Calculated properties

Q: What does PBEsol+D3(BJ) give for the (001) surface of LiBeAs in P4/nmm (6.1 Å film)?
A: The E$_{vac}$ − E$_{VBM}$ is 3.22 eV.

Q: What does GGA-PBEsol give for Co3O4 in I41/amd?
A: The largest local magnetic moment (spin contribution) is 2.278 Bohr magnetons.
When Co3O4 (spinel, Fd-3m) is measured, the ordered moment is 3.26 μB (for Co, 4.2 K, Co2+ on tetrahedral A sites).

Task: estimate the RPBE+D3(BJ) result for the AgCsCl$_{2}$(001) surface in #63 (8.7 Å film) (remark: doubtful: it includes the strain energy of another functional's geometry).
Answer: E$_{surf}$ 0.47 J/m2

Task: estimate the GGA-PBE result for SnGe$_{4}$Si in #156.
Answer: formation energy from the elements 0.06 eV/atom